{"formula": "Ca4Co4SiGeN2", "sg": "C2/m", "xc": "DFT (r2SCAN)", "N(E) within ~0.4 eV of E_F [states/eV per atom]": 0.498, "excess enthalpy over a mechanical mixture of Immm Ca₂Co₂GeN and Immm Ca₂Co₂SiN [meV per atom]": -0.301}
{"formula": "CrPt₅", "case": "(010)-oriented slab, around 12 Å in thickness", "xc": "hybrid DFT (HSE06)", "net magnetization [Bohr magnetons per atom]": 0.52}
{"formula": "Ba3AuAg3", "sg": "C2/m", "case": "(100) surface, 11.2 Å film", "xc": "rMS-RPBEl", "work function φ [eV]": 2.17}
{"formula": "TaRuCoZn", "sg": "F-43m", "case": "(110) surface, 16.9 Å film", "xc": "DFT (PBEsol)", "N(E) within ~0.2 eV of E_F [states/eV per atom]": 0.449}
{"formula": "Zr₃NiLiCuAl₃", "sg": "P6̄2c, No. 190", "xc": "vdW-DF-cx", "N(E) within ~0.4 eV of E_F [states/eV per atom]": 0.623}
{"formula": "RbNaHgF₆", "sg": "P312, No. 149", "xc": "DFT (PBEsol)", "remark": "doubtful: the cell's symmetry or starting geometry may have kept it from a lower structure", "N(E) within ~0.2 eV of E_F [states/eV per atom]": 1.222}
{"formula": "Co₃NiO₈", "sg": "R3̄m, No. 166", "xc": "r2SCAN+rVV10", "computed energy gap [eV]": 0.00}
{"formula": "Hf₂AlSi₂ (100) surface", "sg": "Immm, No. 71", "case": "9.6 Å thick film", "xc": "HISS", "computed energy gap [eV]": 0.00}